DFT results

Q: What does RPBE//rev-vdW-DF2 give for the reaction Mo(PhEt)* → Mo* + PhEt* on Mo(321) (PhEt: ethylbenzene) (remark: the barrier may be too low, as DFT didn't follow the whole path)?
A: The intrinsic activation energy of the surface step, from the adsorbed reactant is 0.78 eV.

Q: What does r2SCAN+rVV10//rev-vdW-DF2 give for ligand loss on Ir(211) (Ir(acac)3* → Ir(acac)2* + acac*) (acac: acetylacetonate) (remark: the same calculation in rev-vdW-DF2 missed its lab check; DFT didn't follow the whole path)?
A: The intrinsic activation energy of the surface step, from the adsorbed reactant is 1.22 eV and the apparent activation energy relative to the gas-phase reactant is -2.77 eV.